rhombohedral WMo2Hf3N6 [R32]
functional: r²SCAN
volume: 12.6 Å3/atom

tetragonal Cu2RhMg3 [P4/mmm]
functional: optB88-vdW
volume: 15.3 Å3/atom

orthorhombic Ga2AlInSb4 [Amm2]
functional: r²SCAN+D4
volume: 30.2 Å3/atom

cubic CuAgRhTa [F-43m]
functional: r²SCAN+rVV10
volume: 14.9 Å3/atom

hexagonal PdPtMg4Ge2 [P-6m2]
functional: PET-OMat-S (machine-learned potential)
volume: 18.1 Å3/atom

tetragonal Sr2Ca2SbBiO [I4mm], -2% uniaxial strain along [001]
functional: GGA-PBEsol
volume: 27.1 Å3/atom

orthorhombic ordered Cd0.5Zn0.5S [Pmn2_1]
functional: DFT-LDA
volume: 20.9 Å3/atom

hexagonal Mo2ZrWS8 [P-6m2]
functional: rev-vdW-DF2
volume: 19.0 Å3/atom

tetragonal ordered Sn0.5Ge0.4Si0.1 [I-4]
functional: HSE03
volume: 28.6 Å3/atom

HfV4W [F-43m]
functional: HSE
volume: 14.8 Å3/atom

orthorhombic CaB2S4 [Cccm]
functional: GGA-PBEsol
volume: 17.4 Å3/atom

CsAu3Te2 [P-3m1]
functional: r²SCAN
remark: doubtful: it relaxed to a cell whose proportions differ from the given one's by over 8%
volume: 35.8 Å3/atom